1. β-tin selenide (space group Cmcm, orthorhombic), (131) surface, outermost layer Sn, subsurface Se: r2SCAN+rVV10 outer atoms move out from slab middle (Sn) -0.16 Å
2. orthorhombic calcium diselenite (space group Pbca, orthorhombic), Hᵢ defect: r2SCAN with HSE06 band edges unpaired electrons (charge +1) 0.00, unpaired electrons (charge 0) 1, unpaired electrons (charge -1) 0.00